Q: What does SevenNet-0 (machine-learned potential) give for a sheet of GeSb2Te4 (remark: without LO-TO splitting)?
A: The highest optical phonon frequency at Γ is 167 cm⁻¹.

Q: What does PET-MAD-S 1.6 (machine-learned potential) give for GeSi₇ (Cm) (at 2 GPa) (remark: without LO-TO splitting)?
A: The highest optical phonon frequency at Γ is 516 cm⁻¹.

Task: estimate the DFT (r2SCAN) result for Cd₃Hg₂S₃Se₂ (R3m) (remark: without LO-TO splitting).
Answer: highest optical phonon frequency at Γ 284 cm⁻¹

Task: estimate the GFN1-xTB (tight binding) result for Sn₂GeSi (P4̄m2) (-0.5% biaxial strain in the (001) plane) (remark: without LO-TO splitting).
Answer: highest optical phonon frequency at Γ 340 cm⁻¹

Task: estimate the SevenNet-l3i5 (machine-learned potential) result for RuMoN₂ (P3m1) (remark: without LO-TO splitting).
Answer: highest optical phonon frequency at Γ 618 cm⁻¹

Task: estimate the PET-OMat-S (machine-learned potential) result for Ru₂SnSi (P6̄m2) (remark: without LO-TO splitting).
Answer: highest optical phonon frequency at Γ 365 cm⁻¹

Task: estimate the PET-OMAD-S+D3(BJ) (machine-learned potential) result for KAuZrS₃ (Cmcm) (remark: without LO-TO splitting).
Answer: highest optical phonon frequency at Γ 341 cm⁻¹

Task: estimate the DFT-PBEsol result for BaHfZn2 (P4/mmm) (remark: without LO-TO splitting).
Answer: highest optical phonon frequency at Γ 152 cm⁻¹

Q: What does MACE-MPA-0 (machine-learned potential) give for RbLiTa₂O₆ (Pmm2) (remark: without LO-TO splitting)?
A: The highest optical phonon frequency at Γ is 826 cm⁻¹.

Q: What does GFN1-xTB (tight binding) give for Pb₄SSe₃ (P4/mmm) (-3% uniaxial strain along [001]) (remark: without LO-TO splitting)?
A: The highest optical phonon frequency at Γ is 269 cm⁻¹.

Task: estimate the DFT-PBE result for ZrC (R3m) (remark: without LO-TO splitting).
Answer: highest optical phonon frequency at Γ 630 cm⁻¹

Q: What does rVV10 give for KGaSSe (P6̄m2) (remark: without LO-TO splitting)?
A: The highest optical phonon frequency at Γ is 331 cm⁻¹.